DFT results

| crystal | symmetry | system | method | remark | highest-frequency Γ mode without LO–TO splitting [1/cm] |
|---|---|---|---|---|---|
| BaCaSi4 | P-3m1 | on the lattice of BaSrSi4 | GGA-PBE | without LO-TO splitting | 385 |